triclinic BiSbSe2Te (P-1), bromine at the selenium position (next to 2 Bi and 1 Sb), 1-in-12 replacement | r2SCAN+D3(BJ) | substitution energy: -0.04 eV